Within DFT-PBE, Te_Se (q = 0) (site 1 of 2) in Cd4SSe2Te (#6) (32-atom supercell, elemental reference states) is found to have a formation energy of 0.45 eV.